Simulation summary

Ni2CuAl (P2/m) was studied in DFT (LDA), where its density of states within about 0.2 eV of the Fermi energy equals 0.692 states/eV per atom.

Within DFT (r2SCAN), RbReF6 (R-3m) (remark: doubtful: the average over energy may be far from the value at the Fermi level itself, and can even change the other way) is found to have a density of states within about 0.2 eV of the Fermi energy of 0.755 states/eV per atom.

CdAu2Ga (P63/mmc) was studied in MN12-L, where its density of states within about 0.2 eV of the Fermi energy equals 0.204 states/eV per atom.

Na6CdSn2 (C2/m) was studied in DFT-PBEsol, where its density of states within about 0.2 eV of the Fermi energy equals 0.150 states/eV per atom.

AgCo4Ni3 (P3m1) (-1.5% biaxial strain in the (0001) plane) was studied in HSEsol (remark: doubtful: the run may have ended in a false, metastable or unconverged electronic or spin state), where its density of states within about 0.2 eV of the Fermi energy equals 0.267 states/eV per atom, its spin polarisation near the Fermi level equals -22.31 % and its max. atomic spin moment m_s equals 2.141 μB.

Within r2SCAN+D3(BJ), WSn2S4Se2 (P3m1) (on the lattice of WV2S4Se2) is found to have a density of states within about 0.2 eV of the Fermi energy of 0.128 states/eV per atom.

Within DFT-PBEsol, Fe2Pd6CuAg (Cm) is found to have a density of states within about 0.2 eV of the Fermi energy of 0.703 states/eV per atom, a spin polarisation near the Fermi level of -42.21 % and a max. atomic spin moment m_s of 3.002 μB.

Within DFT (LDA), Cr4NiGaC2 (P-6m2) is found to have a density of states within about 0.2 eV of the Fermi energy of 1.058 states/eV per atom.